Simulation summary

| compound | space group | functional | mean Bader basin volume V_Bader of Tl [Å³] | mean Bader basin volume V_Bader of Au [Å³] | mean Bader basin volume V_Bader of Sn [Å³] | mean Bader basin volume V_Bader of Te [Å³] |
|---|---|---|---|---|---|---|
| monoclinic TlAuSnTe2 | #13 | r2SCAN+rVV10 | 31.4 | 27.0 | 25.5 | 39.3 |